Calculated properties

Q: What does r²SCAN give for a (100)-oriented monoclinic Fe₂LiI₆ surface (space group C2/c, monoclinic)?
A: The surface energy is 0.1 J/m2.